- c-silicon, interstitial F, defect charge +1, C2 point symmetry: PBEsol at r2SCAN's lattice F–Si separation averaged over 2 neighbours of the defect's fluorine atom (64-site supercell, single-k-point sampling) 1.772 Å
- gas-phase dissociative electron attachment e⁻ + PhCN → C7H4N⁻ (SMILES N#Cc1[c]cccc1) + H, parent molecule: benzonitrile: ωB97M-V//ωB97X-D3(BJ) (remark: not checked against measurements) thermochemical reaction threshold ΔE(0 K) 2.90 eV